Calculations on the reaction TiCl4 → TiCl3* + Cl* on amorphous HfO2 with 6.7 OH per nm² (1.19 nm² cell, gas at 10 Pa) with transition-state theory on optB88-vdW//r2SCAN+rVV10 (remark: r2SCAN+rVV10 missed its lab check on sticking probabilities; a lower path may exist; a proton moves first, over the path's highest saddle; includes a surface proton's move; one patch of a glass that a learned potential made; other bonds change too; the adsorbed molecule has a nearly broken bond; the product can fall back, so it assumes a further step that takes 1 s) yield a log10(net TOF / s⁻¹) at 150 °C, without competing reactions of -4.8, a log10(net TOF / s⁻¹) at 250 °C, without competing reactions of -3.9, a log10(net TOF / s⁻¹) at 350 °C, without competing reactions of -3.4 and a log10(net TOF / s⁻¹) at 450 °C, without competing reactions of -4.3.
With transition-state theory on optB88-vdW//r2SCAN+rVV10, we obtain for the reaction [C4H9S]* + Hf(NEtMe)4 → NEtMe* + [C4H9S]Hf(NEtMe)3 (Hf(NEtMe)4 = tetrakis(ethylmethylamido)hafnium) at a full inhibitor layer of butanethiol (bound by BuSH → C4H9S* + ½ H2; 5.7 per nm²) on bare Ru(0001) (1.57 nm² cell, gas at 10 Pa) (remark: not checked against measurements; a surface atom is drawn up, over an unknown barrier; an inhibitor lifts off the surface, over an unknown barrier; from a constrained structure, not a true saddle; the final products' energy is unknown; with estimated vibrations) a log10(net TOF / s⁻¹) at 150 °C, without competing reactions of -87.1, a log10(net TOF / s⁻¹) at 250 °C, without competing reactions of -71.7 and a log10(net TOF / s⁻¹) at 350 °C, without competing reactions of -61.3.
Calculations on the reaction O-H* + Hf(NMe2)4 → O-Hf(NMe2)3* + HNMe2 (Hf(NMe2)4 = tetrakis(dimethylamido)hafnium) at a full inhibitor layer of butylphosphonic acid (bound by BuPO3H2 + OH* → PC4H10O3* + H2O; 5.4 per nm²), less one molecule per cell, on OH-terminated amorphous Al$_2$O$_3$ (7.2 OH nm⁻²) (10 Pa gas pressure, 1.11 nm² cell) with transition-state theory on r2SCAN+rVV10 (remark: not checked against measurements; from a constrained structure, not a true saddle; one patch of a glass that a learned potential made; the final products' energy is unknown; the reference layer relaxed to a lower form; the slab has a lower form; with estimated vibrations) yield a log10(net TOF / s⁻¹) at 150 °C, without competing reactions of -62.3, a log10(net TOF / s⁻¹) at 250 °C, without competing reactions of -51.5 and a log10(net TOF / s⁻¹) at 350 °C, without competing reactions of -44.0.
Calculations on the reaction N-H* + Hf(NMe2)4 → N-Hf(NMe2)3* + HNMe2 (Hf(NMe2)4 = tetrakis(dimethylamido)hafnium) at a full inhibitor layer of hexafluoroacetylacetone (enol) (bound by Hhfac + NH2* → C5HO2F6* + NH3; 1.7 per nm²), less one molecule per cell, on amorphous Si$_3$N$_4$ surface with 4.3 NH$_2$ nm⁻² and 4.3 NH nm⁻² (10 Pa gas pressure, 1.16 nm² cell) with transition-state theory on optB88-vdW//r2SCAN+rVV10 (remark: not checked against measurements; its edge-sharing tetrahedra may be unusually reactive; one patch of a glass that a learned potential made; the slab has a lower form; with estimated vibrations) yield a log10(net TOF / s⁻¹) at 150 °C, without competing reactions of 3.7, a log10(net TOF / s⁻¹) at 250 °C, without competing reactions of 2.4 and a log10(net TOF / s⁻¹) at 350 °C, without competing reactions of 1.3.
Calculations on the reaction Co(CO)3(NO) → O* + C3CoNO3* on bare Cu(111) (0.88 nm² cell, gas at 10 Pa) with transition-state theory on r2SCAN+rVV10 (remark: this method missed its lab check on sticking probabilities; the product can fall back, so it assumes a further step that takes 1 s; with estimated vibrations) yield a log10(net TOF / s⁻¹) at 150 °C, without competing reactions of 4.1, a log10(net TOF / s⁻¹) at 250 °C, without competing reactions of 3.5, a log10(net TOF / s⁻¹) at 350 °C, without competing reactions of 2.8 and a log10(net TOF / s⁻¹) at 450 °C, without competing reactions of 1.2.
With transition-state theory on rev-vdW-DF2//r2SCAN+rVV10, we obtain for the reaction Hf(NMe2)4 → Hf(NMe2)3* + NMe2* (Hf(NMe2)4 = tetrakis(dimethylamido)hafnium) at a full inhibitor layer of 3-hexyne (bound by hexyne + H* → C6H11*; 2.8 per nm²) on Cu2O(100) with 5.6 bridging OH per nm² (a model of copper's native oxide) (1.43 nm² cell, gas at 10 Pa) (remark: not checked against measurements; a higher saddle may lie on the way; a product has no bond to the surface, and might desorb; a surface atom is drawn up, over an unknown barrier; an unconfirmed saddle; the product can fall back, so it assumes a further step that takes 1 s; with estimated vibrations) a log10(net TOF / s⁻¹) at 150 °C, without competing reactions of -31.1, a log10(net TOF / s⁻¹) at 250 °C, without competing reactions of -27.0 and a log10(net TOF / s⁻¹) at 350 °C, without competing reactions of -25.5.
With transition-state theory on rev-vdW-DF2//r2SCAN+rVV10, we obtain for the reaction O-[C3H9Si]* + Hf(MeCp)2Me(OMe) → O-Hf(MeCp)2(OMe)* + [C3H9Si]Me (Hf(MeCp)2Me(OMe) = methoxo(methyl)bis(methylcyclopentadienyl)hafnium) at a full inhibitor layer of (dimethylamino)trimethylsilane (bound by SiMe3(NMe2) + H* → SiC3H9* + C2H7N; 2.8 per nm²) on OH-terminated amorphous SiO$_2$ (4.1 OH nm⁻²) (10 Pa gas pressure, 1.45 nm² cell) (remark: not checked against measurements; from a constrained structure, not a true saddle; one patch of a glass that a learned potential made; the final products' energy is unknown; the slab has a lower form; with estimated vibrations) a log10(net TOF / s⁻¹) at 150 °C, without competing reactions of -43.0, a log10(net TOF / s⁻¹) at 250 °C, without competing reactions of -35.5 and a log10(net TOF / s⁻¹) at 350 °C, without competing reactions of -30.4.
Calculations on the reaction C2H5O* + H2 → EtOH + H* at a full inhibitor layer of ethanol (bound by EtOH + OH* → C2H5O* + H2O; 4.1 per nm²) on OH-terminated amorphous TiO$_2$ (4.1 OH nm⁻²) (10 Pa gas pressure, 1.46 nm² cell) with transition-state theory on r2SCAN+rVV10 (remark: this method missed its lab check on layers' densities and losses; one patch of a glass that a learned potential made; the loss may only thin the layer) yield a log10(net TOF / s⁻¹) at 150 °C, without competing reactions of -13.3, a log10(net TOF / s⁻¹) at 250 °C, without competing reactions of -10.2, a log10(net TOF / s⁻¹) at 350 °C, without competing reactions of -8.2 and a log10(net TOF / s⁻¹) at 450 °C, without competing reactions of -6.8.